DFT results

Compound & Symmetry & Theory & N(E$_F$) [per eV per atom] \\
\hline
La2CoPN & P21/m & r2SCAN & 0.37 \\
Tl$_2$Fe$_2$O$_7$ & R$\bar{3}$m & r²SCAN+U & 0.13 \\
Ca$_8$Ag$_2$Ga & Cm & r2SCAN & 0.59 \\
La$_2$Pd$_4$ZnAs$_3$ & P$\bar{4}$m2 & r2SCAN & 0.46 \\
Hf2Ta2Rh & I4/mmm & r2SCAN & 0.93 \\
CaCe$_3$P$_4$ & Cmmm & r2SCAN & 1.50 \\
Zr$_4$PdPt & Cmmm & r2SCAN & 0.49 \\
LaZrS3 & Cmcm & r2SCAN & 0.29 \\
Co6Si2B & P-62m & r2SCAN & 0.49 \\
BaAg$_2$AsTe$_4$ & I222 & r²SCAN+rVV10 & 0.42 \\
SrCu$_3$ & P6$_3$/mmc & r2SCAN & 0.38 \\
Y$_2$ScCSb & P4/mmm & r2SCAN & 0.65 \\